Simulation summary

BaSn$_2$ [#164] by DFT-r2SCAN => first moment of the normalized phonon density of states 95 cm-1, Debye temperature θ$_D$ from the average phonon frequency 182 K, largest frequency gap in the phonon band structure 16 cm-1, zero-point energy (ZPE) 17.6 meV per atom, isochoric specific heat capacity (298 K) 0.196 J/(g K)